First-principles data

We ran r2SCAN-D4//ωB97X-D3(BJ) on the dissociative attachment process e + GeH2Br → Br + GeH2⁻ in the gas phase (remark: not checked against measurements) and found that its 0 K thermochemical threshold energy is 1.44 eV.